{"formula": "Mg3Mo3N10W2", "sg": "R3m", "xc": "r2SCAN", "shear modulus [GPa]": 212, "Young's modulus of elasticity [GPa]": 512}
{"formula": "AsCs2LiO3", "sg": "P21/m", "xc": "r2SCAN", "shear modulus [GPa]": 10, "Young's modulus of elasticity [GPa]": 27}
{"formula": "CaN2Ta", "sg": "R-3m", "xc": "r2SCAN", "shear modulus [GPa]": 158, "Young's modulus of elasticity [GPa]": 380}
{"formula": "As2GaIn2LiSe2", "sg": "P-4m2", "xc": "r2SCAN+rVV10", "shear modulus [GPa]": 23, "Young's modulus of elasticity [GPa]": 59}
{"formula": "AlGaO5Ti", "sg": "Amm2", "xc": "r2SCAN", "shear modulus [GPa]": 88, "Young's modulus of elasticity [GPa]": 229}
{"formula": "Ga3In2NO6", "sg": "Pmma", "xc": "r2SCAN", "shear modulus [GPa]": 82, "Young's modulus of elasticity [GPa]": 214}
{"formula": "GeMoTc6", "sg": "P-6m2", "xc": "r2SCAN", "shear modulus [GPa]": 71, "Young's modulus of elasticity [GPa]": 198}
{"formula": "Be2Mn3O8", "sg": "R-3m", "xc": "r2SCAN+U", "shear modulus [GPa]": 114, "Young's modulus of elasticity [GPa]": 281}
{"formula": "Ag3AuGa2In2Te8", "sg": "P2", "xc": "r2SCAN+rVV10", "shear modulus [GPa]": 16, "Young's modulus of elasticity [GPa]": 43}
{"formula": "Cd2Cs2Ga2KRb2Se8Tl", "sg": "P21", "xc": "r2SCAN", "shear modulus [GPa]": 9, "Young's modulus of elasticity [GPa]": 23}
{"formula": "CdCu2Mg2Te4", "sg": "P-3m1", "xc": "r2SCAN+rVV10", "shear modulus [GPa]": 18, "Young's modulus of elasticity [GPa]": 49}
{"formula": "AlCoFe4Si4", "sg": "R3m", "xc": "PBEsol", "shear modulus [GPa]": 132, "Young's modulus of elasticity [GPa]": 337}
{"formula": "FNa2O2V", "sg": "C2/m", "xc": "r2SCAN+U", "shear modulus [GPa]": 67, "Young's modulus of elasticity [GPa]": 165}
{"formula": "Al5Mn7Ni4", "sg": "P-43m", "xc": "r2SCAN", "shear modulus [GPa]": 49, "Young's modulus of elasticity [GPa]": 130}
{"formula": "CuO6Pt2Sr", "sg": "Cmmm", "xc": "r2SCAN+U", "shear modulus [GPa]": 55, "Young's modulus of elasticity [GPa]": 150}
{"formula": "Mg7N2Sc3", "sg": "P-3m1", "xc": "r2SCAN", "shear modulus [GPa]": 23, "Young's modulus of elasticity [GPa]": 62}